DFT results

According to HSE06 + SOC, negative charge carriers (e⁻) in Sn3As4 (P-43m) has a Seebeck coefficient (1e+18 cm⁻³ doping, 300 K) of -408 μV K⁻¹, a Seebeck coefficient (1e+19 cm⁻³ doping, 300 K) of -232 μV K⁻¹, a Seebeck coefficient (1e+20 cm⁻³ doping, 300 K) of -93 μV K⁻¹ and a Seebeck coefficient (1e+21 cm⁻³ doping, 300 K) of -34 μV K⁻¹.

According to r²SCAN + SOC, hole carriers in Ca3ZnO4 (Cmmm) has a Seebeck coefficient (1e+18 cm⁻³ doping, 300 K) of 689 μV K⁻¹, a Seebeck coefficient (1e+19 cm⁻³ doping, 300 K) of 492 μV K⁻¹, a Seebeck coefficient (1e+20 cm⁻³ doping, 300 K) of 298 μV K⁻¹ and a Seebeck coefficient (1e+21 cm⁻³ doping, 300 K) of 147 μV K⁻¹.

At the HSE06 + SOC level, negative charge carriers (e⁻) in ZnIn2SnAs4 (I-42m) shows a Seebeck coefficient (1e+18 cm⁻³ doping, 300 K) of -112 μV K⁻¹ and a Seebeck coefficient (1e+19 cm⁻³ doping, 300 K) of -36 μV K⁻¹.

According to r²SCAN + SOC, hole carriers in La2O2Se (P-3m1) has a Seebeck coefficient (1e+18 cm⁻³ doping, 300 K) of 521 μV K⁻¹, a Seebeck coefficient (1e+19 cm⁻³ doping, 300 K) of 325 μV K⁻¹, a Seebeck coefficient (1e+20 cm⁻³ doping, 300 K) of 150 μV K⁻¹ and a Seebeck coefficient (1e+21 cm⁻³ doping, 300 K) of 44 μV K⁻¹.

According to r²SCAN + SOC, negative charge carriers (e⁻) in cubic spinel CdIn2O4 has a Seebeck coefficient (1e+18 cm⁻³ doping, 300 K) of -289 μV K⁻¹, a Seebeck coefficient (1e+19 cm⁻³ doping, 300 K) of -118 μV K⁻¹ and a Seebeck coefficient (1e+20 cm⁻³ doping, 300 K) of -31 μV K⁻¹.

According to HSE06 + SOC, negative charge carriers (e⁻) in ordered BaSe0.2S0.8 (Immm) has a Seebeck coefficient (1e+18 cm⁻³ doping, 300 K) of -498 μV K⁻¹, a Seebeck coefficient (1e+19 cm⁻³ doping, 300 K) of -302 μV K⁻¹, a Seebeck coefficient (1e+20 cm⁻³ doping, 300 K) of -125 μV K⁻¹ and a Seebeck coefficient (1e+21 cm⁻³ doping, 300 K) of -33 μV K⁻¹.

At the HSE06 + SOC level, electrons in Bi2Ga4O9 (Pbam) shows a Seebeck coefficient (1e+18 cm⁻³ doping, 300 K) of -461 μV K⁻¹, a Seebeck coefficient (1e+19 cm⁻³ doping, 300 K) of -267 μV K⁻¹, a Seebeck coefficient (1e+20 cm⁻³ doping, 300 K) of -104 μV K⁻¹ and a Seebeck coefficient (1e+21 cm⁻³ doping, 300 K) of -30 μV K⁻¹.

According to r²SCAN + SOC, hole carriers in InAl2As3 (Cc) has a Seebeck coefficient (1e+18 cm⁻³ doping, 300 K) of 484 μV K⁻¹, a Seebeck coefficient (1e+19 cm⁻³ doping, 300 K) of 291 μV K⁻¹, a Seebeck coefficient (1e+20 cm⁻³ doping, 300 K) of 131 μV K⁻¹ and a Seebeck coefficient (1e+21 cm⁻³ doping, 300 K) of 49 μV K⁻¹.

According to HSE06 + SOC, holes in Ca2WO5 (P21/c) has a Seebeck coefficient (1e+18 cm⁻³ doping, 300 K) of 632 μV K⁻¹, a Seebeck coefficient (1e+19 cm⁻³ doping, 300 K) of 435 μV K⁻¹, a Seebeck coefficient (1e+20 cm⁻³ doping, 300 K) of 249 μV K⁻¹ and a Seebeck coefficient (1e+21 cm⁻³ doping, 300 K) of 101 μV K⁻¹.

According to r²SCAN + SOC, holes in SrHBr (P4/nmm) has a Seebeck coefficient (1e+18 cm⁻³ doping, 300 K) of 503 μV K⁻¹, a Seebeck coefficient (1e+19 cm⁻³ doping, 300 K) of 308 μV K⁻¹, a Seebeck coefficient (1e+20 cm⁻³ doping, 300 K) of 136 μV K⁻¹ and a Seebeck coefficient (1e+21 cm⁻³ doping, 300 K) of 92 μV K⁻¹.

According to r²SCAN + SOC, electrons in Na5H7Se4O18 (P-1) has a Seebeck coefficient (1e+18 cm⁻³ doping, 300 K) of -427 μV K⁻¹, a Seebeck coefficient (1e+19 cm⁻³ doping, 300 K) of -235 μV K⁻¹ and a Seebeck coefficient (1e+20 cm⁻³ doping, 300 K) of -81 μV K⁻¹.

According to r²SCAN + SOC, hole carriers in Ba3AsN (P6_3/mmc) (remark: The undoped crystal's own electrons and holes change the coefficient by 10 μV/K or more up to 10¹⁸ per cm³ at 900 K, and the second set's often at heavier doping and lower temperature too. Those values hang on the gap, and on giving electrons and holes the same relaxation time. r2SCAN usually makes a gap too narrow. HSE06 gives these bands a gap of 1.40 eV) has a Seebeck coefficient (1e+18 cm⁻³ doping, 300 K) of 357 μV K⁻¹, a Seebeck coefficient (1e+19 cm⁻³ doping, 300 K) of 176 μV K⁻¹, a Seebeck coefficient (1e+20 cm⁻³ doping, 300 K) of 69 μV K⁻¹ and a Seebeck coefficient (1e+21 cm⁻³ doping, 300 K) of 55 μV K⁻¹.

According to HSE06 + SOC, negative charge carriers (e⁻) in Sb4O5Br2 (P2_1/c) has a Seebeck coefficient (1e+18 cm⁻³ doping, 300 K) of -464 μV K⁻¹, a Seebeck coefficient (1e+19 cm⁻³ doping, 300 K) of -272 μV K⁻¹, a Seebeck coefficient (1e+20 cm⁻³ doping, 300 K) of -118 μV K⁻¹ and a Seebeck coefficient (1e+21 cm⁻³ doping, 300 K) of -46 μV K⁻¹.

At the HSE06 + SOC level, negative charge carriers (e⁻) in Cu2InGaTe4 (I-4) shows a Seebeck coefficient (1e+18 cm⁻³ doping, 300 K) of -203 μV K⁻¹, a Seebeck coefficient (1e+19 cm⁻³ doping, 300 K) of -91 μV K⁻¹ and a Seebeck coefficient (1e+20 cm⁻³ doping, 300 K) of -74 μV K⁻¹.

At the r²SCAN + SOC level, holes in CsNa3P4O12·4H2O (Imm2) (remark: The holes are so heavy that they may hop rather than move in bands, which the calculation assumes) shows a Seebeck coefficient (1e+18 cm⁻³ doping, 300 K) of 762 μV K⁻¹, a Seebeck coefficient (1e+19 cm⁻³ doping, 300 K) of 563 μV K⁻¹, a Seebeck coefficient (1e+20 cm⁻³ doping, 300 K) of 364 μV K⁻¹ and a Seebeck coefficient (1e+21 cm⁻³ doping, 300 K) of 155 μV K⁻¹.

According to HSE06 + SOC, holes in Ca3P2 (C2/m) has a Seebeck coefficient (1e+18 cm⁻³ doping, 300 K) of 602 μV K⁻¹, a Seebeck coefficient (1e+19 cm⁻³ doping, 300 K) of 404 μV K⁻¹, a Seebeck coefficient (1e+20 cm⁻³ doping, 300 K) of 210 μV K⁻¹ and a Seebeck coefficient (1e+21 cm⁻³ doping, 300 K) of 41 μV K⁻¹.